First-principles data

Crystal  Space group  Case  Theory  Remark  ¹⁷O principal hyperfine coupling constant (smallest in magnitude) [MHz]  Principal component of A(¹⁷O) with the second-largest magnitude [MHz]  Largest-magnitude principal value of the ¹⁷O hyperfine tensor [MHz]  Core-polarization contribution to the ¹⁷O isotropic hyperfine coupling constant [MHz]
rutile GeO2  P42/mnm  N on O's site next to a vacancy of O, charge 0, spin 1/2, about C2v symmetry, nucleus: O with 3 Ge at 1.87 to 1.93 Å, 3.99 Å from the atom with the most spin, mean of 4 alike  HSE06  this charge is never the stable one  -21.3  -21.5  -27.1  0.94
anatase (titania)  -  Co dopant on a Ti site (CoTi), charge 0, spin 1/2, about C2v symmetry, nucleus: O with 1 Co at 1.88 Å and 2 Ti at 1.94 to 2.00 Å, 1.88 Å from the atom with the most spin, mean of 2 alike  HSE06  a lower, rearranged state exists  3.36  -3.98  -19.8  1.09